Simulation summary

| compound | space group | method | result |
|---|---|---|---|
| Ba1 Cd1 In3 | I4̄m2, No. 119 | DFT-LDA | density of states within about 0.2 eV of the Fermi energy 0.330 states/eV per atom |
| N1 Se1 Ti1 Zr1 | P6̄m2, No. 187 | r2SCAN meta-GGA | cell volume per atom 15 Å^3/atom |
| Ir1 Nb1 Zn1 | P6̄m2, No. 187 | GAM | density of states within about 0.2 eV of the Fermi energy 0.735 states/eV per atom; avg. Fermi velocity vF 4.295 10⁵ m/s; free-carrier plasma energy averaged over all directions 5.316 eV; ωp (basal plane) 4.999 eV; c-axis Drude plasma frequency 5.899 eV; ρ0λ averaged over transport directions 9.102 10⁻¹⁶ Ω m² |
| H2 S1 Sr2 | P3̄m1, No. 164 | DFT-LDA | me* 0.58 m0 |